Computed values

Compound & Case & Theory & Remark & F Bader charge (core-hole state, incl. hole charge) [e] & Core-hole-induced increase in the adsorbate's Bader electron count (overestimates CT) \\
\hline
aminated monoclinic HfO2(001), with 3.8 bridging NH2 and 3.8 bridging OH per nm² & F atom (bonded to N of the surface) of reacted F2 (split into F (on N) and F (on Hf)), coverage 0.95 per nm² & r²SCAN on r²SCAN+rVV10 geometries & the surface is metastable, as it has a lower form; other products may be lower; less sure, as electrons probably drifted into a level that the hole pulls down & 0.17 & 0.47 \\